Crystal & System & Theory & Remark & Quadrupole coupling C_Q of ⁷¹Ga [MHz] \\
\hline
a-InGaZnO4 (cooling rate 270 K/ps) & Ga atom (bonded to 4 O; 2.92 Å from the defect) at an O vacancy (charge +2; the missing O was bonded to 1 In, 1 Ga and 1 Zn; nearest metals Zn at 1.7 Å, In at 2.1 Å, Ga at 2.9 Å, Zn at 3.2 Å and Zn at 3.5 Å) & HSE06 on r2SCAN geometries & such values missed their lab check; a learned potential made the glass; includes a lasting rearrangement of the glass & -14.3 \\